Calculated properties

MoO<sub>2</sub>Cl<sub>2</sub>* → MoO<sub>2</sub>Cl* + Cl* on Mo(110) already carrying 7.1 × 10¹⁴ CO/cm² (slab area 1.12 × 10⁻¹⁴ cm² per cell) was studied in rev-vdW-DF2 (remark: this method missed its lab check on clean surfaces' barriers), where its energy of the transition state relative to the gas-phase reactant equals -3.69 eV and its energy of the transition state less that on the clean surface, both relative to the gas equals 0.80 eV.
An O vacancy next to Mg on the Hf site in polar orthorhombic HfO<sub>2</sub> in Pca2<sub>1</sub>, #29 (charge -1, spin 1/2, on the O site with 3 Hf at a mean 2.10 Å, about C1 symmetry, nucleus: Hf with 6 O at 2.01 to 2.23 Å, 3.56 Å from the atom with the most spin) was studied in r2SCAN on HSE06 geometries (remark: hardly checked against measurements for such a metal; the electron may be partly the host's own; the orbital term is left out, and may be large; the isotropic part lacks core polarization), where its isotropic ¹⁷⁷Hf hyperfine coupling a equals 101 MHz and its axial ¹⁷⁷Hf hyperfine coupling b (A∥ = a + 2b) equals 10.1 MHz.
Ir on the Si site in low quartz (SiO<sub>2</sub>) (Q = -1, S = 1, ~C2) was studied in PBEsol on HSE06 geometries, where its net spin on all the Ir atoms equals 1.31 electrons, its net spin on all the O atoms equals 0.66 electrons and its net spin on all the Si atoms equals 0.02 electrons.
Within DFT (PBEsol), the band of the O-H stretch of weakly hydrogen-bonded OH bonded to Ga (one mode per cell) at the reacting site before the step O-H* + Si(OEt)4 → O-Si(OEt)3* + EtOH on InGaZnO<sub>4</sub> (amorphous, surface OH: 6.9 nm⁻²) (computational cell 1.2 nm² in area) (remark: not checked against measurements; one small patch, and a learned potential made the glass; rough, from few k-points) is found to have an infrared intensity (per cell, summed over both in-plane directions) of 420 km/mol.
An O atom (bonded to 3 Ga and 1 Zn; 3.28 Å from the defect) at interstitial H (charge +1; as a hydroxyl; nearest metals Ga at 2.4 Å, Ga at 2.5 Å, Zn at 2.5 Å, Ga at 2.6 Å and Ga at 3.4 Å) in amorphous ternary oxide containing gallium and zinc in a mole ratio of 2 to 1 was studied in HSE06 on r2SCAN geometries (remark: such values missed their lab check; a learned potential made the glass; includes a lasting rearrangement of the glass; the sign means little, as η is near 1), where its quadrupole coupling C_Q of ¹⁷O equals 2.34 MHz.
Within ωB97M-V//ωB97X-D3(BJ), gaseous TiCl4(PH3) (name: tetrachloro(phosphine)titanium) is found to have a Ti 3d share of the extra electron's orbital in the fragmented anion of 72 %, a Cl 3p share of the extra electron's orbital in the fragmented anion of 19 %, a share of the extra electron's orbital in the fragmented anion that lies outside the free atoms' occupied shells of 8 % and a root-mean-square radius of the extra electron's orbital in the fragmented anion of 1.3 Å.
Within RPBE-D3//r2SCAN+rVV10, AlEt3 adsorbed on fluorinated anatase TiO2(101), with 5.2 terminal F and 5.2 bridging F per nm² (coverage 0.86 per nm², reacted: split into AlC2H5 (on F) and C4H10 (unbound), 2 Al-C bonds opened and 1 C-C bond formed) (remark: not checked against measurements; electrons probably enter the slab's conduction band, so it's sensitive to the cell and method; counts from the monomer, though the vapour can be largely dimers; other products may be lower) is found to have a reactive adsorption energy from the gas (negative if exothermic) of -4.13 eV.
Within RPBE, a Ge dangling bond (backed by two Si and one Ge) near the interface of SiO2 on relaxed Si0.75Ge0.25(001) (0.9 Å into the Si0.75Ge0.25 from interface 1, total charge 0, reaction: Ge• + H2O → Ge-OH + H) (remark: one path at one site in one model; the released atom ends up bonded, not free; not checked against measurements) is found to have an energy of the initial state relative to the neutral dangling bond alone and H2O in the gas of 0.63 eV, an energy of the transition state relative to the neutral dangling bond alone and H2O in the gas of 1.41 eV and an energy of the final state relative to the neutral dangling bond alone and H2O in the gas of 0.82 eV.
Within HSE06 on r2SCAN geometries, an O atom (bonded to 2 In and 2 Zn; 4.00 Å from the defect) at interstitial H (charge +1; as a hydroxyl; nearest metals In at 2.5 Å, In at 2.7 Å, In at 2.8 Å, Zn at 2.9 Å and Zn at 3.1 Å) in amorphous In-Ga-Zn oxide (In:Ga:Zn = 2:1:3) (remark: such values missed their lab check; a learned potential made the glass) is found to have a quadrupole coupling C_Q of ¹⁷O of 3.73 MHz.
P on Al's site in wurtzite AlN in P63mc (net spin 1 μB at charge -1 and 0 μB at charge -2) was studied in HSE06 + one-dimensional multiphonon theory (remark: one charge is never the lowest (negative U); such values missed their lab check badly, and real capture can be far faster), where its direct multiphonon capture cross-section at 300 K (electron capture at charge -1) equals 1.4e-17 cm², its direct multiphonon capture cross-section at 150 K (electron capture at charge -1) equals 3.6e-18 cm², its direct multiphonon capture cross-section at 450 K (electron capture at charge -1) equals 2.5e-17 cm², its direct multiphonon capture coefficient at 300 K (electron capture at charge -1) equals 3e-10 cm³/s and its activation energy of the capture cross-section near 300 K (electron capture at charge -1) equals 0.04 eV.
Within harmonic transition-state theory on r2SCAN+rVV10//rev-vdW-DF2, CH<sub>3</sub>CH(CH<sub>3</sub>)OH* → CH<sub>3</sub>C(CH<sub>3</sub>)OH* + H* on Ir(111) already carrying 2.9 × 10¹⁴ PF<sub>3</sub>/cm² (slab area 1.03 × 10⁻¹⁴ cm² per cell) (remark: the same calculation in rev-vdW-DF2 missed its lab check on clean surfaces' barriers; may be too fast, as any rise to the separated fragments isn't counted) is found to have a log10 of the forward rate constant in s⁻¹ (200 °C) of 6.4, a log10 of the forward rate constant in s⁻¹ (300 °C) of 7.7 and a log10 of the forward rate constant in s⁻¹ (400 °C) of 8.6.
layered hexagonal (held flat) GaN with Sr on 25% of the cation sites and Ti on 25% of the cation sites (stress-free, one quasi-random Ga24Sr12Ti12N48 cell) was studied in DFT-LDA (remark: not checked against measurements), where its lattice constant a equals 3.546 Å and its lattice constant c equals 4.719 Å.